Within HSE06 + spin-orbit coupling, free holes in spinel trisilicon tetranitride is found to have a Seebeck coefficient at 600 K (doping 1e+18 per cm³) of 794 μV/K, a Seebeck coefficient at 600 K (doping 1e+19 per cm³) of 595 μV/K, a Seebeck coefficient at 600 K (doping 1e+20 per cm³) of 397 μV/K and a Seebeck coefficient at 600 K (doping 1e+21 per cm³) of 202 μV/K.
Within r²SCAN + spin-orbit coupling, electron carriers in BaYAgTe3 (Cmcm, no. 63) (remark: The undoped crystal's own electrons and holes change the coefficient by 10 μV/K or more up to 10¹⁸ per cm³ at 900 K, and the second set's often at heavier doping and lower temperature too. Those values hang on the gap, and on giving electrons and holes the same relaxation time. r2SCAN usually makes a gap too narrow. HSE06 gives these bands a gap of 1.09 eV) is found to have a Seebeck coefficient at 600 K (doping 1e+18 per cm³) of -535 μV/K, a Seebeck coefficient at 600 K (doping 1e+19 per cm³) of -339 μV/K, a Seebeck coefficient at 600 K (doping 1e+20 per cm³) of -158 μV/K and a Seebeck coefficient at 600 K (doping 1e+21 per cm³) of -47 μV/K.
Electron carriers in Pt2SeS3 (C2/m, no. 12) was studied in r²SCAN + spin-orbit coupling (remark: The undoped crystal's own electrons and holes change the coefficient by 10 μV/K or more up to 10¹⁸ per cm³ at 900 K, and the second set's often at heavier doping and lower temperature too. Those values hang on the gap, and on giving electrons and holes the same relaxation time. r2SCAN usually makes a gap too narrow. HSE06 gives these bands a gap of 1.45 eV), where its Seebeck coefficient at 600 K (doping 1e+18 per cm³) equals -676 μV/K, its Seebeck coefficient at 600 K (doping 1e+19 per cm³) equals -479 μV/K, its Seebeck coefficient at 600 K (doping 1e+20 per cm³) equals -286 μV/K and its Seebeck coefficient at 600 K (doping 1e+21 per cm³) equals -117 μV/K.
Free holes in BaCaAl4O8 (P-31m, no. 162) was studied in HSE06 + spin-orbit coupling, where its Seebeck coefficient at 600 K (doping 1e+18 per cm³) equals 805 μV/K, its Seebeck coefficient at 600 K (doping 1e+19 per cm³) equals 607 μV/K, its Seebeck coefficient at 600 K (doping 1e+20 per cm³) equals 409 μV/K and its Seebeck coefficient at 600 K (doping 1e+21 per cm³) equals 217 μV/K.
Within r²SCAN + spin-orbit coupling, holes in Rb2Pd3S4 (Fmmm) (remark: The undoped crystal's own electrons and holes change the coefficient by 10 μV/K or more up to 10¹⁸ per cm³ at 900 K, and the second set's often at heavier doping and lower temperature too. Those values hang on the gap, and on giving electrons and holes the same relaxation time. r2SCAN usually makes a gap too narrow. HSE06 gives these bands a gap of 2.20 eV) is found to have a Seebeck coefficient at 600 K (doping 1e+18 per cm³) of 763 μV/K, a Seebeck coefficient at 600 K (doping 1e+19 per cm³) of 565 μV/K, a Seebeck coefficient at 600 K (doping 1e+20 per cm³) of 369 μV/K and a Seebeck coefficient at 600 K (doping 1e+21 per cm³) of 183 μV/K.
Free holes in SrAgAlF6 (P-31c, no. 163) was studied in HSE06 + spin-orbit coupling (remark: The holes are so heavy that they may hop rather than move in bands, which the calculation assumes), where its Seebeck coefficient at 600 K (doping 1e+18 per cm³) equals 877 μV/K, its Seebeck coefficient at 600 K (doping 1e+19 per cm³) equals 678 μV/K, its Seebeck coefficient at 600 K (doping 1e+20 per cm³) equals 480 μV/K and its Seebeck coefficient at 600 K (doping 1e+21 per cm³) equals 280 μV/K.
Electrons in Sr2MgBiP (Cmc21) was studied in HSE06 + spin-orbit coupling, where its Seebeck coefficient at 600 K (doping 1e+18 per cm³) equals -478 μV/K, its Seebeck coefficient at 600 K (doping 1e+19 per cm³) equals -284 μV/K and its Seebeck coefficient at 600 K (doping 1e+20 per cm³) equals -117 μV/K.
Within HSE06 + spin-orbit coupling, free holes in HgZnS2 (I-42d, no. 122) is found to have a Seebeck coefficient at 600 K (doping 1e+18 per cm³) of 659 μV/K, a Seebeck coefficient at 600 K (doping 1e+19 per cm³) of 462 μV/K, a Seebeck coefficient at 600 K (doping 1e+20 per cm³) of 271 μV/K and a Seebeck coefficient at 600 K (doping 1e+21 per cm³) of 111 μV/K.
Electron carriers in Ba2Ca2BiSbS (I4mm, no. 107) was studied in r²SCAN + spin-orbit coupling (remark: The undoped crystal's own electrons and holes change the coefficient by 10 μV/K or more up to 10¹⁸ per cm³ at 600 K and up to 10¹⁹ at 900 K, and the second set's often at heavier doping and lower temperature too. Those values hang on the gap, and on giving electrons and holes the same relaxation time. r2SCAN usually makes a gap too narrow. HSE06 gives these bands a gap of 0.56 eV), where its Seebeck coefficient at 600 K (doping 1e+18 per cm³) equals -346 μV/K, its Seebeck coefficient at 600 K (doping 1e+19 per cm³) equals -249 μV/K and its Seebeck coefficient at 600 K (doping 1e+20 per cm³) equals -101 μV/K.
Within HSE06 + spin-orbit coupling, free holes in BaSr2AsN (P4/mmm, no. 123) is found to have a Seebeck coefficient at 600 K (doping 1e+18 per cm³) of 473 μV/K, a Seebeck coefficient at 600 K (doping 1e+19 per cm³) of 340 μV/K, a Seebeck coefficient at 600 K (doping 1e+20 per cm³) of 174 μV/K and a Seebeck coefficient at 600 K (doping 1e+21 per cm³) of 83 μV/K.
Within r²SCAN + spin-orbit coupling, free holes in YBiO4 (C2/c, no. 15) (remark: The undoped crystal's own electrons and holes change the coefficient by 10 μV/K or more up to 10¹⁸ per cm³ at 900 K, and the second set's often at heavier doping and lower temperature too. Those values hang on the gap, and on giving electrons and holes the same relaxation time. r2SCAN usually makes a gap too narrow. HSE06 gives these bands a gap of 2.27 eV) is found to have a Seebeck coefficient at 600 K (doping 1e+18 per cm³) of 775 μV/K, a Seebeck coefficient at 600 K (doping 1e+19 per cm³) of 577 μV/K, a Seebeck coefficient at 600 K (doping 1e+20 per cm³) of 380 μV/K and a Seebeck coefficient at 600 K (doping 1e+21 per cm³) of 196 μV/K.
Electron carriers in C12H2AgBr2N4 (P-1, no. 2) was studied in HSE06 + spin-orbit coupling, where its Seebeck coefficient at 600 K (doping 1e+18 per cm³) equals -65 μV/K, its Seebeck coefficient at 600 K (doping 1e+19 per cm³) equals -403 μV/K, its Seebeck coefficient at 600 K (doping 1e+20 per cm³) equals -275 μV/K and its Seebeck coefficient at 600 K (doping 1e+21 per cm³) equals -66 μV/K.
Electron carriers in SrCaZr2O6 (Cmmm, no. 65) was studied in r²SCAN + spin-orbit coupling, where its Seebeck coefficient at 600 K (doping 1e+18 per cm³) equals -596 μV/K, its Seebeck coefficient at 600 K (doping 1e+19 per cm³) equals -399 μV/K, its Seebeck coefficient at 600 K (doping 1e+20 per cm³) equals -212 μV/K and its Seebeck coefficient at 600 K (doping 1e+21 per cm³) equals -71 μV/K.
Electron carriers in Bi4Se5S (C2/m, no. 12) was studied in HSE06 + spin-orbit coupling, where its Seebeck coefficient at 600 K (doping 1e+18 per cm³) equals -99 μV/K, its Seebeck coefficient at 600 K (doping 1e+19 per cm³) equals -117 μV/K and its Seebeck coefficient at 600 K (doping 1e+20 per cm³) equals -121 μV/K.
Within HSE06 + spin-orbit coupling, electrons in Ba3SnO (Imma) is found to have a Seebeck coefficient at 600 K (doping 1e+18 per cm³) of 14 μV/K, a Seebeck coefficient at 600 K (doping 1e+19 per cm³) of -25 μV/K, a Seebeck coefficient at 600 K (doping 1e+20 per cm³) of -108 μV/K and a Seebeck coefficient at 600 K (doping 1e+21 per cm³) of -66 μV/K.
Within r²SCAN + spin-orbit coupling, electrons in SnSO4 (P-1) is found to have a Seebeck coefficient at 600 K (doping 1e+18 per cm³) of -629 μV/K, a Seebeck coefficient at 600 K (doping 1e+19 per cm³) of -432 μV/K, a Seebeck coefficient at 600 K (doping 1e+20 per cm³) of -243 μV/K and a Seebeck coefficient at 600 K (doping 1e+21 per cm³) of -100 μV/K.
Within HSE06 + spin-orbit coupling, electron carriers in vacancy-ordered double perovskite cesium hexachloroplatinate(IV) is found to have a Seebeck coefficient at 600 K (doping 1e+18 per cm³) of -651 μV/K, a Seebeck coefficient at 600 K (doping 1e+19 per cm³) of -453 μV/K, a Seebeck coefficient at 600 K (doping 1e+20 per cm³) of -259 μV/K and a Seebeck coefficient at 600 K (doping 1e+21 per cm³) of -91 μV/K.
Electrons in Ca3(AsO4)2 (R-3m) was studied in HSE06 + spin-orbit coupling, where its Seebeck coefficient at 600 K (doping 1e+18 per cm³) equals -474 μV/K, its Seebeck coefficient at 600 K (doping 1e+19 per cm³) equals -279 μV/K and its Seebeck coefficient at 600 K (doping 1e+20 per cm³) equals -111 μV/K.
Free holes in YNbPd2Sn2 (Pmn21, no. 31) was studied in r²SCAN + spin-orbit coupling (remark: The undoped crystal's own electrons and holes change the coefficient by 10 μV/K or more up to 10¹⁹ per cm³ at 600 K and up to 10²⁰ at 900 K, and the second set's often at heavier doping and lower temperature too. Those values, of which some even have their sign reversed, hang on the gap, and on giving electrons and holes the same relaxation time. HSE06 gives these bands a gap of 0.54 eV), where its Seebeck coefficient at 600 K (doping 1e+18 per cm³) equals 6 μV/K, its Seebeck coefficient at 600 K (doping 1e+19 per cm³) equals 388 μV/K, its Seebeck coefficient at 600 K (doping 1e+20 per cm³) equals 281 μV/K and its Seebeck coefficient at 600 K (doping 1e+21 per cm³) equals 128 μV/K.
Electron carriers in AgAlS2 (silver thioaluminate) (P3m1, no. 156) was studied in r²SCAN + spin-orbit coupling, where its Seebeck coefficient at 600 K (doping 1e+18 per cm³) equals -610 μV/K, its Seebeck coefficient at 600 K (doping 1e+19 per cm³) equals -416 μV/K, its Seebeck coefficient at 600 K (doping 1e+20 per cm³) equals -240 μV/K and its Seebeck coefficient at 600 K (doping 1e+21 per cm³) equals -87 μV/K.
Within HSE06 + spin-orbit coupling, electron carriers in C10H8CdN2O4S (P-421m, no. 113) (remark: The electrons are so heavy that they may hop rather than move in bands, which the calculation assumes) is found to have a Seebeck coefficient at 600 K (doping 1e+18 per cm³) of -750 μV/K, a Seebeck coefficient at 600 K (doping 1e+19 per cm³) of -552 μV/K, a Seebeck coefficient at 600 K (doping 1e+20 per cm³) of -353 μV/K and a Seebeck coefficient at 600 K (doping 1e+21 per cm³) of -146 μV/K.
Electron carriers in Sr3Si2P4 (C2/c, no. 15) was studied in r²SCAN + spin-orbit coupling, where its Seebeck coefficient at 600 K (doping 1e+18 per cm³) equals -539 μV/K, its Seebeck coefficient at 600 K (doping 1e+19 per cm³) equals -343 μV/K, its Seebeck coefficient at 600 K (doping 1e+20 per cm³) equals -173 μV/K and its Seebeck coefficient at 600 K (doping 1e+21 per cm³) equals -65 μV/K.
Within r²SCAN + spin-orbit coupling, electron carriers in Li2PdO2 (Immm, no. 71) is found to have a Seebeck coefficient at 600 K (doping 1e+18 per cm³) of -682 μV/K, a Seebeck coefficient at 600 K (doping 1e+19 per cm³) of -484 μV/K, a Seebeck coefficient at 600 K (doping 1e+20 per cm³) of -289 μV/K and a Seebeck coefficient at 600 K (doping 1e+21 per cm³) of -120 μV/K.
Within HSE06 + spin-orbit coupling, free holes in BaRu2Ge2 (Fddd, no. 70) is found to have a Seebeck coefficient at 600 K (doping 1e+18 per cm³) of 39 μV/K, a Seebeck coefficient at 600 K (doping 1e+19 per cm³) of 40 μV/K, a Seebeck coefficient at 600 K (doping 1e+20 per cm³) of 47 μV/K and a Seebeck coefficient at 600 K (doping 1e+21 per cm³) of 63 μV/K.